First-principles data

Q: What does optB88-vdW//rev-vdW-DF2 give for loss of one H atom from adsorbed CH3NH to the surface, forming CH2NH* and H*, on Al-terminated RuAl(100) (remark: the same calculation in rev-vdW-DF2 missed its lab check)?
A: The reaction barrier measured from the adsorbed reactant is 1.32 eV.

Task: estimate the rev-vdW-DF2//r²SCAN+rVV10 result for MoCl5 adsorbed on a full inhibitor layer of butanethiol (bound by BuSH → C4H9S* + ½ H2; 5.9 per nm²), less one molecule per cell, on clean Mo(110) (slab cell with a surface area of 1.54 nm²) (remark: not checked against measurements; it binds more strongly between the inhibitors; the adsorbed precursor is ionized, so this holds only at about one per cell).
Answer: molecular ΔE_ads (negative for binding) -1.70 eV

Task: estimate the rev-vdW-DF2 result for an ordered monolayer of the thiol C10H5F17S (R-SH → RS* + ½ H2, R = 1H,1H,2H,2H-perfluorodecyl) on clean Ru(0001) (surface density 3.17 molecules per nm², 2 in each cell) (remark: not checked against measurements).
Answer: monolayer formation energy per molecule from the uncoated substrate and the vapor (negative values favorable) -2.80 eV, ΔE_rxn per unit area (vs uncoated surface + gas, negative if exothermic) -8.9 eV/nm² and substrate work function before coating 5.34 eV

Task: estimate the PBEsol + Boltzmann transport with a constant relaxation time result for NiSb2 (nickel diantimonide) (Pnnm) (r2SCAN-relaxed structure, c < a < b) (remark: the same calculation in r2SCAN missed its lab check on Hall coefficients for a constant mean free path; the mean Hall coefficient's sign depends on the scattering that is assumed).
Answer: normal Hall coefficient at 295 K (low field along a, negative for n-type conduction) 1.38 ×10⁻¹⁰ m³/C, initial slope dρ_H/dB of the ordinary Hall resistivity for B ∥ b at 295 K (negative if electron-like) 2.48 ×10⁻¹⁰ m³/C, RH (ordinary, B → 0, B ∥ c, T = 295 K, negative if electron-like) -0.229 ×10⁻¹⁰ m³/C and orientationally averaged weak-field ordinary Hall coefficient at 295 K 1.21 ×10⁻¹⁰ m³/C

Q: What does ωB97M-V/SMD//B3LYP-D4 with no outer waters and a literature proton hydration energy give for the aqueous equilibrium [NbO(O2)2(H2O)2]⁻ ⇌ [NbO(O2)2(OH)]²⁻ + H2O + H⁺ (ligand, in any protonation state: peroxide) (remark: this method missed its lab check; the method's mean absolute error on like measurements is 4.1 log units)?
A: The pK_a at 25 °C is 4.1 and the standard Gibbs energy of reaction (ΔrG°) at 25 °C is 23.2 kJ mol⁻¹.

Task: estimate the r²SCAN-D4//ωB97X-D3(BJ) result for the gas-phase dissociation Sn(CH2Ph)Cl3 → SnCl3 + CH2Ph (remark: not checked against measurements).
Answer: D_0 2.09 eV

Q: What does HSE06 on r²SCAN+rVV10 geometries give for polar orthorhombic (Pca21) HfO2 with Y on 3.12% of the cation sites and Ta on 3.12% of the cation sites (stress-free, one quasi-random Hf30YTaO64 cell, uniform polarization reversal with the polar and spacer layers swapping roles) (remark: not checked against measurements; may be too low, as this method's own top may lie elsewhere; another path to the same state is lower)?
A: The activation barrier for ferroelectric switching is 41.6 meV per formula unit.

Task: estimate the PBE0-D3(BJ)//ωB97X-D3(BJ) result for the gas-phase DEA reaction ZnF(NH2) + e⁻ → Zn(NH2)⁻ + F (remark: not checked against measurements).
Answer: thermodynamic energy threshold E_thr at 0 K 4.10 eV

Task: estimate the B3LYP-D4/C-PCM with no outer waters result for [VO2(C3H2O4)(H2O)]⁻(aq) (distorted trigonal bipyramidal, singlet, ligand bound by 2 carboxyl O; ligand, in any protonation state: malonate).
Answer: shortest V–O(carboxyl) bond length 1.942 Å, largest distance from V to a coordinated carboxyl O atom 1.961 Å, V–oxo bond length 1.616 Å and vanadium–water bond length 2.138 Å

Task: estimate the LAK on r²SCAN geometries result for a Zn atom (bonded to 4 O; to 5 O without the defect; 3.89 Å from the defect) at an O vacancy (charge +2; the missing O was bonded to 1 In, 1 Ga and 1 Zn; nearest metals Zn at 1.7 Å, In at 2.1 Å, Ga at 2.9 Å, Zn at 3.2 Å and Zn at 3.5 Å) in a-InGaZnO4 (cooling rate 270 K/ps) (remark: such values missed their lab check; a learned potential made the glass; includes a lasting rearrangement of the glass).
Answer: ⁶⁷Zn quadrupolar coupling constant C_Q -20.7 MHz

Task: estimate the PBEsol result for substitutional Zn on the Ir site at the 1/2⟨110⟩ 60° dislocation in Ir (iridium) (Fm-3m) (slip vector 1/2⟨110⟩ on (111), line sense along ⟨110⟩, one defect per 8.1 Å of dislocation length).
Answer: dNN(Zn) in the bulk 2.71 Å and net charge on the zinc atom from Löwdin population analysis, in the bulk 1.04 e

Q: What does r²SCAN+rVV10 give for the band of the antisymmetric deformation of CH3 bonded to N (4 modes per cell) at the reacting site after the step N-H* + SiMe3(NMe2) → N-SiMe2(NMe2)* + CH4 on β-Si3N4(0001) covered with NH2 (6.0 nm⁻²) and NH (6.0 nm⁻²) (A_cell = 1.5 nm²) (remark: not checked against measurements; the product may have lower forms)?
A: The infrared intensity I⊥ (per cell, field perpendicular to the surface plane) is 19 km/mol.

Q: What does harmonic transition-state theory on rev-vdW-DF2 give for the reaction Ir(Me-amd)* → Ir* + Me-amd* on Si-terminated IrSi(011) (axes b < a < c) (Me-amd: N,N'-dimethylacetamidinate) (remark: this method missed its lab check on barriers)?
A: The log₁₀ of the forward rate constant kf (s⁻¹) at 200 °C is 3.3, the log₁₀ of the forward rate constant kf (s⁻¹) at 300 °C is 4.9, the log₁₀ of the forward rate constant kf (s⁻¹) at 400 °C is 6.1 and the log10 of the reverse rate constant in s⁻¹ at 300 °C, per site at unit coverages is 8.1.

Task: estimate the B2GP-PLYP-D3(BJ)//ωB97X-D3(BJ) result for the gas-phase dissociation ZnMe(Me-amd) → ZnMe + Me-amd (Me-amd: N,N'-dimethylacetamidinato) (remark: not checked against measurements).
Answer: D_0 3.78 eV

Task: estimate the HSE06 result for a Re atom occupying a Zr lattice site (ReZr) in monoclinic zirconia (total magnetic moment 1 μB for q = -2 and 0 μB for q = -3) (remark: one charge is never the lowest (negative U); the spin is unsure; one vibration describes it poorly; the host also self-traps holes; such values missed their lab check).
Answer: FWHM at 0 K of the luminescence from hole capture by a centre of charge -3 0.39 eV

Q: What does r²SCAN+rVV10 on rescaled PBEsol geometries give for the (5 -1 1) surface plane of Al (aluminum) (Fm-3m) (off-cut from (100), not reconstructed) (remark: not checked against measurements)?
A: The surface energy γ is 1.3 J m-2.

Q: What does r2SCAN give for an N dangling bond (backed by three Ga) with added H near the interface of Al2SiO5 on GaN(0001) (1.2 Å into the GaN from its (000-1) nitrogen-face interface with Al2SiO5 (interface 2)) (remark: one site in one model; shallow levels aren't counted; a lower structure may be missing)?
A: The stable charge state q at EF = EV (GaN) is 1 e and the equilibrium charge state with EF at the conduction band edge of GaN is 0.00 e.

Task: estimate the ωB97M-V//ωB97X-D3(BJ) result for gaseous Si(NMe2)2(OEt) (name: bis(dimethylamido)(ethoxo)silicon) (remark: not checked against measurements).
Answer: vertical ionisation energy (VIE) 6.65 eV, ionization energy (adiabatic) 5.10 eV, vertical EA 0.37 eV, EA_adiab 1.26 eV and E(neutral) − E(anion) at the anion's equilibrium geometry 1.89 eV

Q: What does B2GP-PLYP-D3(BJ)//ωB97X-D3(BJ) give for the gas-phase ion-pair formation e⁻ + SiF(OMe) → Si(OMe)⁺ + F⁻ + e⁻ (remark: not checked against measurements)?
A: The thermodynamic energy threshold E_thr at 0 K is 9.25 eV.

Task: estimate the HSE06 result for an adatom of Cr on free-standing monolayer h-BN (remark: the electrons may not be bound; such values missed their lab check).
Answer: acceptor level (0/1−) above Ev 5.76 eV and position of the 0/-1 defect transition level relative to E_vac -0.81 eV

Task: estimate the harmonic transition-state theory on r²SCAN+rVV10//rev-vdW-DF2 result for the reaction SiH2CH3* → SiHCH3* + H* on Ni/Si-terminated NiSi(111) (remark: the same calculation in rev-vdW-DF2 missed its lab check on barriers).
Answer: log₁₀ of the forward rate constant kf (s⁻¹) at 200 °C 9.8, log₁₀ of the forward rate constant kf (s⁻¹) at 300 °C 10.2, log₁₀ of the forward rate constant kf (s⁻¹) at 400 °C 10.6 and log10 of the reverse rate constant in s⁻¹ at 300 °C, per site at unit coverages 5.6

Q: What does B2GP-PLYP-D3(BJ)//ωB97X-D3(BJ) give for the gas-phase ion-pair formation e⁻ + Ni(CO)3(PH3) → Ni(CO)3⁻ + PH3⁺ + e⁻ (remark: not checked against measurements; spin-contaminated)?
A: The thermodynamic energy threshold E_thr at 0 K is 10.28 eV.

Q: What does r²SCAN on r²SCAN+rVV10 geometries give for a polar o-phase (Pca21) HfO2 (111) film with 5 layers of metal ions and vacuum on both sides (P ∥ c, F⁻(ads) on the P+ face and H⁺(ads) on the P− face, 1 of each per 45 Å² cell) (remark: not checked against measurements; sensitive to the arrangement of H)?
A: The vacuum level step across the film (positive-polarization side minus negative-polarization side) is 1.43 eV.

Task: estimate the LAK on r²SCAN geometries result for GaN (P63mc) with Si on 1.39% of the N sites (6.1×10²⁰ cm⁻³) (periodic array of neutral dopants, at the undoped r2SCAN lattice, no spin-orbit coupling) (remark: not checked against measurements).
Answer: calculated band gap Eg of the undoped host 2.699 eV